formula & symmetry & case & theory & remark & result \\
\hline
methylated a-SiO$_{2}$ representing SiOCH, with surface densities of 2.8 nm⁻² for Si-CH$_{3}$ and 1.4 nm⁻² for OH & - & Si2Cl6 adsorbed, simulation cell cross-section 1.45 nm² & optB88-vdW//r2SCAN+rVV10 & not checked against measurements; one patch of a glass that a learned potential made; the slab may have a lower form & molecular adsorption energy (negative if bound) -0.74 eV \\
surface reaction of acac ligands with adsorbed NH$_{3}$ to adsorbed Hacac and NH$_{2}$ on Ru(10$\bar{1}$1) & - & Hacac: acetylacetone (enol), acac: acetylacetonate & harmonic transition-state theory on rev-vdW-DF2 & this method missed its lab check on barriers & log10 k$_{fwd}$ (s⁻¹ per site, unit coverages) at 200 °C -0.1; log10 k$_{fwd}$ (s⁻¹ per site, unit coverages) at 300 °C 2.0; log10 k$_{fwd}$ (s⁻¹ per site, unit coverages) at 400 °C 3.6; lg(k$_{rev}$/s⁻¹) at 300 °C, site-normalised, unit coverages 6.6 \\
low-density amorphous InGaZnO$_{4}$ (4.75 g/cm³) & - & O atom (bonded to 1 In, 1 Ga and 1 Zn at 1.80 to 2.02 Å), pristine structure from quench run 5 & HSE06 on r2SCAN geometries & such values missed their lab check; a learned potential made the glass & ¹⁷O NMR quadrupolar coupling parameter C_Q 4.70 MHz \\
reaction AlCpI2* → AlCpI* + I* on Al/Sc-terminated Al3Sc(111) & - & - & RPBE//rev-vdW-DF2 & - & E$_{TS}$ − E$_{IS}$, with the adsorbed reactant as initial state 0.10 eV; transition-state energy referenced to the vapour-phase reactant -0.79 eV \\
tetragonal Al$_{3}$Ti & I4/mmm & free-standing 0.44 nm thick (101) film, D022 structure, 5 atomic layers, both faces Al-terminated and cut 0.87 Å above the next Al layer & r2SCAN meta-GGA & not checked against measurements; magnetic here, unlike the bulk, perhaps spuriously & E − E$_{bulk}$ per atom (0 K, μ of excess atoms set to that of metallic Al) 0.752 eV atom⁻¹; surface energy per nominal area at 0 K (excess atoms referenced to Al metal) 1.68 J m⁻² \\
diamond cubic Si & - & C at an interstitial site, under the most favourable growth conditions for the dopant, Δμ_C = -0.59 eV relative to the elemental phase & r2SCAN with HSE06 band edges & a lower state may be missing; not checked against measurements & E$_{f}$(q = +2, E$_{F}$ = E$_{VBM}$) 4.45 eV; E$_{f}$(q = +1, E$_{F}$ = E$_{VBM}$) 3.85 eV; E$_{f}$(q = 0, E$_{F}$ = E$_{VBM}$) 4.30 eV; E$_{f}$(q = -1, E$_{F}$ = E$_{VBM}$) 5.34 eV; E$_{f}$(q = -2, E$_{F}$ = E$_{VBM}$) 6.83 eV; defect formation enthalpy with the Fermi energy at midgap 4.30 eV \\